formula  space group  method  remark  Pugh's ratio B/G  speed of longitudinal sound waves [km/s]  shear wave velocity [km/s]  Debye sound velocity vD [km/s]  θD [K]  κph,min [W/m-K]
Ba3RhGa3  C2/m  r²SCAN  metallic, and in good metals electrons carry most of the heat  2.28  2.73  1.44  1.61  153  0.32
Ca2Ir3Sn  R-3m  r²SCAN  metallic, and in good metals electrons carry most of the heat  2.61  4.41  2.22  2.49  277  0.69
Mo3Al2GeSi3  C2  r²SCAN  metallic, and in good metals electrons carry most of the heat  1.37  7.67  4.66  5.15  634  1.6
Y3PdSi3  C2/m  r²SCAN  metallic, and in good metals electrons carry most of the heat  1.54  5.97  3.52  3.90  425  0.97
SrLa2GeN  P4/mmm  r2SCAN+rVV10  metallic, and in good metals electrons carry most of the heat  1.58  4.67  2.74  3.03  307  0.65
HoAu2Si2  I4/mmm  r²SCAN  metallic, and in good metals electrons carry most of the heat  2.75  4.15  2.05  2.30  261  0.66
Ag2NbVS4  P-6m2  r²SCAN  -  2.52  4.85  2.47  2.77  312  0.78
La2MgAu4Zn3  P-4m2  r²SCAN  metallic, and in good metals electrons carry most of the heat  5.22  3.25  1.27  1.44  155  0.42
Ba3ScRu2O9  P-3m1  r²SCAN  metallic, and in good metals electrons carry most of the heat  1.68  6.70  3.86  4.28  538  1.4
Ba2Mg3Ga2  C2/m  r²SCAN  metallic, and in good metals electrons carry most of the heat  2.23  3.50  1.85  2.07  198  0.41
CaIr6Al12  R-3m  r²SCAN  metallic, and in good metals electrons carry most of the heat  2.35  5.03  2.62  2.94  341  0.87
Ba2Ta2O7  Cmcm  r²SCAN  -  1.61  5.09  2.97  3.29  399  1.0